DFT-PBEsol gives Ru$_{3}$Pt (space group P-6m2) a basal-plane ρλ of 5.032 10⁻¹⁶ Ω m² and a ρ$_{0}$ × λ (∥ c) of 11.91 10⁻¹⁶ Ω m². DFT-PBEsol predicts that AlTa (space group P4/mmm) has a basal-plane ρλ of 15.63 10⁻¹⁶ Ω m² and a ρ$_{0}$ × λ (∥ c) of 9.011 10⁻¹⁶ Ω m². DFT-PBEsol gives NbC (space group P-6m2) a basal-plane ρλ of 6.562 10⁻¹⁶ Ω m² and a ρ$_{0}$ × λ (∥ c) of 8.047 10⁻¹⁶ Ω m². BLYP predicts that cubic ZrC ((001) plane strained biaxially by +2.25%) has a basal-plane ρλ of 32.40 10⁻¹⁶ Ω m², a ρ$_{0}$ × λ (∥ c) of 34.83 10⁻¹⁶ Ω m², a ΔE vs. the undeformed cell of 17.96 meV per atom and an average in-plane stress (tensile positive) of 9.083 GPa. DFT-r2SCAN gives BV$_{2}$ (space group P-3m1) a basal-plane ρλ of 7.417 10⁻¹⁶ Ω m² and a ρ$_{0}$ × λ (∥ c) of 16.04 10⁻¹⁶ Ω m². DFT-PBEsol gives full-Heusler Pd$_{2}$LiGe (uniaxial strain ∥ [001]: -1%) a basal-plane ρλ of 7.705 10⁻¹⁶ Ω m², a ρ$_{0}$ × λ (∥ c) of 8.039 10⁻¹⁶ Ω m², a ΔE vs. the undeformed cell of -0.157 meV per atom and a uniaxial stress σ (positive in tension) of 0.157 GPa. DFT-PBEsol predicts that Na$_{2}$F (space group P-3m1) has a basal-plane ρλ of 19.23 10⁻¹⁶ Ω m². DFT-r2SCAN gives cubic ZrN (-2.25% (001) biaxial strain, out-of-plane dimension fixed) a basal-plane ρλ of 6.366 10⁻¹⁶ Ω m², a ρ$_{0}$ × λ (∥ c) of 6.608 10⁻¹⁶ Ω m², a ΔE vs. the undeformed cell of 28.05 meV per atom and an average in-plane stress (tensile positive) of -17.55 GPa. DFT-PBEsol gives beta-Sn ((001) plane strained biaxially by +4.5%) a basal-plane ρλ of 7.478 10⁻¹⁶ Ω m², a ρ$_{0}$ × λ (∥ c) of 9.011 10⁻¹⁶ Ω m², a ΔE vs. the undeformed cell of 33.40 meV per atom and an average in-plane stress (tensile positive) of 3.938 GPa. revPBE predicts that CsN2 (space group I4/mmm) has a basal-plane ρλ of 25.78 10⁻¹⁶ Ω m² and a ρ$_{0}$ × λ (∥ c) of 12.24 10⁻¹⁶ Ω m². DFT-r2SCAN predicts that Mo$_{2}$NP (space group P-6m2) has a basal-plane ρλ of 11.99 10⁻¹⁶ Ω m² and a ρ$_{0}$ × λ (∥ c) of 6.942 10⁻¹⁶ Ω m². PW91 gives ordered GaP$_{0.5}$Sb$_{0.5}$ (space group R-3m) a basal-plane ρλ of 8.531 10⁻¹⁶ Ω m² and a ρ$_{0}$ × λ (∥ c) of 9.767 10⁻¹⁶ Ω m². DFT-r2SCAN gives hcp Ag (at a pressure of 1.5 GPa) a basal-plane ρλ of 8.154 10⁻¹⁶ Ω m² and a ρ$_{0}$ × λ (∥ c) of 8.807 10⁻¹⁶ Ω m². DFT-PBEsol predicts that CuIn (space group P4/nmm) (same cell size and shape as TiCu) has a basal-plane ρλ of 8.162 10⁻¹⁶ Ω m² and a ρ$_{0}$ × λ (∥ c) of 10.08 10⁻¹⁶ Ω m². DFT-r2SCAN predicts that MoSb (space group P-6m2) has a basal-plane ρλ of 15.92 10⁻¹⁶ Ω m² and a ρ$_{0}$ × λ (∥ c) of 14.49 10⁻¹⁶ Ω m². DFT-PBEsol predicts that CuPt$_{2}$ (space group P-3m1) has a basal-plane ρλ of 4.942 10⁻¹⁶ Ω m² and a ρ$_{0}$ × λ (∥ c) of 7.105 10⁻¹⁶ Ω m². DFT-PBEsol gives InCuPd$_{2}$ (space group P-6m2) a basal-plane ρλ of 10.54 10⁻¹⁶ Ω m² and a ρ$_{0}$ × λ (∥ c) of 12.44 10⁻¹⁶ Ω m². DFT-PBEsol gives CsS$_{2}$ (space group I4/mmm) a basal-plane ρλ of 34.83 10⁻¹⁶ Ω m² and a ρ$_{0}$ × λ (∥ c) of 10.33 10⁻¹⁶ Ω m². DFT-PBEsol gives WTaAl2 (space group P4/mmm) (on the lattice of TiTaAl2) a basal-plane ρλ of 7.785 10⁻¹⁶ Ω m² and a ρ$_{0}$ × λ (∥ c) of 9.307 10⁻¹⁶ Ω m². DFT-r2SCAN predicts that AuCu3-type In$_{3}$Y (space group Pm-3m) ((001) plane strained biaxially by +1.5%) has a basal-plane ρλ of 12.73 10⁻¹⁶ Ω m², a ρ$_{0}$ × λ (∥ c) of 10.69 10⁻¹⁶ Ω m², a ΔE vs. the undeformed cell of 4.387 meV per atom and an average in-plane stress (tensile positive) of 1.779 GPa. DFT-PBE gives Pt (space group Fm-3m) (-3% biaxial strain in the (001) plane) a basal-plane ρλ of 3.581 10⁻¹⁶ Ω m², a ρ$_{0}$ × λ (∥ c) of 3.707 10⁻¹⁶ Ω m², a ΔE vs. the undeformed cell of 22.00 meV per atom and an average in-plane stress (tensile positive) of -8.757 GPa. DFT-r2SCAN gives AlTi (space group I4$_{1}$/amd) a basal-plane ρλ of 26.08 10⁻¹⁶ Ω m² and a ρ$_{0}$ × λ (∥ c) of 18.08 10⁻¹⁶ Ω m². In the lab, ZnCu (Pm-3m) shows a Poisson's ratio of 0.356 (298 K, adiabatic, Hill average of single-crystal elastic constants, ultrasonic). In the lab, ZnCu (Pm-3m) shows a Debye temperature of 299 K. DFT-PBEsol predicts that ZnCu (space group P63/mmc) has a basal-plane ρλ of 6.867 10⁻¹⁶ Ω m², a ρ$_{0}$ × λ (∥ c) of 7.569 10⁻¹⁶ Ω m², a ν$_{VRH}$ of 0.338, a v$_{L}$ (polycrystal) of 4.792 km s⁻¹, a transverse elastic wave velocity in the polycrystal of 2.373 km s⁻¹ and a θ$_{D}$ from the mean sound velocity of 343.0 K. DFT-r2SCAN predicts that ordered In$_{0.5}$Al$_{0.5}$P (space group R-3m) has a basal-plane ρλ of 15.10 10⁻¹⁶ Ω m² and a ρ$_{0}$ × λ (∥ c) of 10.74 10⁻¹⁶ Ω m². DFT-PBE predicts that hcp Zr has a basal-plane ρλ of 15.10 10⁻¹⁶ Ω m² and a ρ$_{0}$ × λ (∥ c) of 9.637 10⁻¹⁶ Ω m². DFT-r2SCAN gives body-centered tetragonal In ((001) plane strained biaxially by +1.5%) a basal-plane ρλ of 6.756 10⁻¹⁶ Ω m² and a ρ$_{0}$ × λ (∥ c) of 7.714 10⁻¹⁶ Ω m². DFT-r2SCAN gives ordered W$_{0.25}$Mo$_{0.75}$ (space group P4/mmm) a basal-plane ρλ of 7.261 10⁻¹⁶ Ω m² and a ρ$_{0}$ × λ (∥ c) of 7.661 10⁻¹⁶ Ω m². DFT-r2SCAN predicts that Ta$_{3}$W (space group P4/mmm) (same cell size and shape as WMo$_{3}$) has a basal-plane ρλ of 4.529 10⁻¹⁶ Ω m² and a ρ$_{0}$ × λ (∥ c) of 5.005 10⁻¹⁶ Ω m². DFT-r2SCAN predicts that alpha-Ti (space group P63/mmc) has a basal-plane ρλ of 12.93 10⁻¹⁶ Ω m² and a ρ$_{0}$ × λ (∥ c) of 10.45 10⁻¹⁶ Ω m². DFT-r2SCAN predicts that InCuAg$_{2}$ (space group I-4m2) has a basal-plane ρλ of 8.707 10⁻¹⁶ Ω m², a ρ$_{0}$ × λ (∥ c) of 8.507 10⁻¹⁶ Ω m² and a ν$_{VRH}$ of 0.399. DFT-PBEsol gives VTi$_{2}$CN$_{2}$ (space group I4/mmm) a basal-plane ρλ of 6.255 10⁻¹⁶ Ω m², a ρ$_{0}$ × λ (∥ c) of 25.80 10⁻¹⁶ Ω m², a ν$_{VRH}$ of 0.222, a v$_{L}$ (polycrystal) of 10.12 km s⁻¹, a transverse elastic wave velocity in the polycrystal of 6.047 km s⁻¹ and a θ$_{D}$ from the mean sound velocity of 953.1 K. DFT-PBEsol gives TaHfC2 (space group P-3m1) (on the lattice of TaNbC2) a basal-plane ρλ of 11.73 10⁻¹⁶ Ω m² and a ρ$_{0}$ × λ (∥ c) of 13.45 10⁻¹⁶ Ω m².